First-principles data

formula, case, functional, remark, result
Ga₂O₃ (amorphous), "Ga atom (neighbours O at 1.85, 1.85, 1.87 and 1.88 Å; nearest metal Ga at 2.85 Å; 2.23 Å from the defect) at an O vacancy (charge +2; the missing O was bonded to 3 Ga; nearest metals Ga at 2.2 Å, Ga at 2.5 Å, Ga at 2.5 Å, Ga at 3.0 Å and Ga at 3.6 Å)", HSE06 on r²SCAN geometries, such values missed their lab check; a learned potential made the glass, C_Q (e²qQ/h) of ⁷¹Ga 18.2 MHz; EFG tensor asymmetry 0.78
amorphous In-Ga oxide (In:Ga = 1:5), "Ga atom (bonded to 5 O; 2.53 Å from the defect) at an O vacancy (charge +2; the missing O was bonded to 1 In and 2 Ga; nearest metals Ga at 2.5 Å, In at 2.7 Å, In at 3.4 Å, Ga at 3.6 Å and Ga at 3.7 Å)", DFT (r2SCAN), such values missed their lab check; a learned potential made the glass; includes a lasting rearrangement of the glass, C_Q (e²qQ/h) of ⁷¹Ga 34.4 MHz; EFG tensor asymmetry 0.22
amorphous Ga-Zn-O with Ga:Zn = 5:1, "Ga atom (with a share of the trapped electrons; neighbours O at 1.89, 1.94 and 2.00 Å; nearest metal Ga at 2.41 Å; 2.54 Å from the defect) at interstitial H (charge -1; as a hydroxyl; nearest metals Zn at 2.5 Å, Ga at 2.5 Å, Ga at 2.6 Å, Ga at 2.6 Å and Ga at 2.8 Å)", HSE06 on r²SCAN geometries, such values missed their lab check; a learned potential made the glass; metals trap two of the electrons, C_Q (e²qQ/h) of ⁷¹Ga -30.6 MHz; EFG tensor asymmetry 0.40
amorphous phase of In-Ga-Zn-O with 1:4:1 cation stoichiometry, "Ga atom (neighbours O at 1.82, 1.86 and 1.87 Å; H at 1.59 Å; nearest metal Zn at 3.11 Å; 1.59 Å from the defect) at interstitial H (charge -1; as H on metal; nearest metals Ga at 1.6 Å, Zn at 1.8 Å, Ga at 2.8 Å, Ga at 2.9 Å and In at 3.1 Å)", HSE06 on r²SCAN geometries, such values missed their lab check; a learned potential made the glass; usually not the lowest form at this charge; includes a lasting rearrangement of the glass, C_Q (e²qQ/h) of ⁷¹Ga -13.2 MHz; EFG tensor asymmetry 0.43
amorphous Ga-Zn-O with Ga:Zn = 2:1, "Ga atom (bonded to 4 O; 3.62 Å from the defect) at an O vacancy (charge +2; the missing O was bonded to 3 Ga; nearest metals Ga at 1.9 Å, Ga at 1.9 Å, Ga at 2.1 Å, Ga at 3.2 Å and Zn at 3.5 Å)", LAK on r²SCAN geometries, such values missed their lab check; a learned potential made the glass; includes a lasting rearrangement of the glass, C_Q (e²qQ/h) of ⁷¹Ga 36.1 MHz
amorphous phase of In-Ga-Zn-O with 2:3:1 cation stoichiometry, "Ga atom (bonded to 5 O; 3.65 Å from the defect) at interstitial H (charge +1; as a hydroxyl; nearest metals Ga at 2.5 Å, Zn at 2.6 Å, Zn at 2.8 Å, In at 2.9 Å and In at 2.9 Å)", DFT (r2SCAN), such values missed their lab check; a learned potential made the glass, C_Q (e²qQ/h) of ⁷¹Ga -10.9 MHz; EFG tensor asymmetry 0.26
amorphous Ga-Zn-O with Ga:Zn = 1:1, "Ga atom (bonded to 4 O at 1.85 to 1.89 Å), non-defective cell, melt-quench realization 8", LAK on r²SCAN geometries, such values missed their lab check; a learned potential made the glass, C_Q (e²qQ/h) of ⁷¹Ga 8.5 MHz
amorphous In-Ga-O with In:Ga = 1:2, "Ga atom (bonded to 4 O at 1.83 to 1.91 Å) (the lower in coupling of 2 such), non-defective cell, melt-quench realization 3", LAK on r²SCAN geometries, such values missed their lab check; a learned potential made the glass, C_Q (e²qQ/h) of ⁷¹Ga 18.0 MHz